Simulation summary

Compound & Space group & Case & Theory & Remark & Total magnetic moment per cell [μB] & Maximum site-projected spin moment [μB] \\
\hline
ordered Mg₀.₂₅Cd₀.₇₅Te & Cm, monoclinic & gallium dopant on a cadmium site (site 2 of 3), 1 in 12 & PBEsol+D3 & doubtful: the moment doesn't fit the electron count, so bands are partly filled on this k-mesh & 0.613 & 0.146 \\
RaB₂PbO₆ & R3̄, rhombohedral & silicon dopant on a boron site, 1 in 8 & r2SCAN meta-GGA & - & 1 & 0.163 \\